First-principles data

Pd₂CaGe₂ [No. 139]
functional: r2SCAN meta-GGA
plasmonic FOM (−Re ε/Im ε) at 633 nm: 0.53
reflectance at 633 nm: 57 %
daylight transmission through a film of thickness 10 nm: 47 %

NbAs2 [C2/m]
functional: r2SCAN meta-GGA
plasmonic FOM (−Re ε/Im ε) at 633 nm: 0.00
reflectance at 633 nm: 49 %
visible light transmission (VLT) at 10 nm film thickness: 20 %
reflectance difference between polarizations at 633 nm: 3 points
average interband ε2 from 800 to 2500 nm: 15.4
average 700–1350 nm optical absorption per particle volume for a small spherical nanoparticle in water: 2.7 μm² per μm³